We ran rev-vdW-DF2//r2SCAN+rVV10 on RuO4 adsorbed on a full inhibitor layer of pyridine (bound by pyridine → pyridine*; 2.5 per nm²) on clean Ru(0001) (1.57 nm² cell) (remark: not checked against measurements) and found that its energy of molecular adsorption, with negative values meaning bound is -2.32 eV.

We ran r2SCAN+rVV10 on MoCl5 adsorbed on a full inhibitor layer of (dimethylamino)trimethylsilane (bound by SiMe3(NMe2) + H* → SiC3H9* + C2H7N; 0.7 per nm²) on methylated amorphous SiO2 (a model of SiOCH), with 2.8 Si-CH3 and 1.4 OH per nm² (1.45 nm² cell) (remark: not checked against measurements; one patch of a glass that a learned potential made; the slab may have a lower form) and found that its energy of molecular adsorption, with negative values meaning bound is -0.55 eV.